crystal & space group & system & method & remark & net spin moment [μB per atom] & experimental value \\
\hline
Ni3Cu & I4/mmm & +3% uniaxial strain along [110] & PBEsol & - & 0.42 & - \\
B20 manganese silicide & P2$_1$3, No. 198 & - & r2SCAN+rVV10 & - & 0.97 & saturation moment per atom = 0.2 μB (B20, spontaneous moment per Mn; helimagnetic in zero field) \\
monoclinic Zr$_3$V$_9$Ge$_{10}$ & Cm, No. 8 & - & PBE & - & 0.03 & - \\
tetragonal BaMn$_2$Bi$_2$ & I4/mmm, No. 139 & under biaxial strain of +3.6% in the (100) plane, other dimensions fixed & PBE & - & 0.00 & - \\
monoclinic WTa$_5$Cr$_2$N$_8$ & C2/m, No. 12 & - & HSE06 & - & 0.21 & - \\
rhombohedral Ti$_3$FeSi$_4$ & R3, No. 146 & - & PBE & - & 0.09 & - \\
Ba2RuTaO6 & P4/mmm & - & AM05 & - & 0.10 & - \\
cubic La$_2$CuVS$_6$ & Fm-3m, No. 225 & - & PBE & - & 0.07 & - \\
RuCoNi2Al4 & R-3m & -0.8% biaxial strain in the (0001) plane & LDA & - & 0.00 & - \\
rhombohedral FeMnSSe & R3m, No. 160 & - & PBE & - & 1.25 & - \\
rhombohedral Li$_3$Ru$_3$PdO$_8$ & R-3m, No. 166 & - & SCAN & doubtful: the run may have ended in a false, metastable or unconverged electronic or spin state & 0.00 & - \\
orthorhombic MnNiAs & Pmm2, No. 25 & - & PBE & - & 0.72 & - \\
cubic manganese gallium nitride & Pm-3m, No. 221 & - & PBE & - & 0.56 & - \\
tetragonal Ce$_2$GaScO$_6$ & P4/mmm, No. 123 & under 10 GPa & LDA & - & 0.20 & - \\
Gd3Ni6Ga2 & Im-3m & - & PBE+U & - & 2.02 & - \\
perovskite gadolinium scandium oxide & - & under uniaxial strain of +1.5% in the [100] direction & PBE & - & 1.40 & - \\